Computed values

TaVO₅ in Pmc2₁, No. 26, neutral vanadium-on-Ta antisite, 28 atoms/cell by GGA-PBEsol → mean outward shift of the defect site's first shell of neighbours -0.073 Å, largest shift of a host atom 0.227 Å
PtPd₃Se₈ in C2/m, No. 12, neutral Se-on-Pd antisite (Se_Pd) (site 2 of 2), 36 atoms/cell by r2SCAN+rVV10 (remark: doubtful: the cell, or its vacuum, may be too small for this result) → mean outward shift of the defect site's first shell of neighbours 0.167 Å, largest shift of a host atom 0.358 Å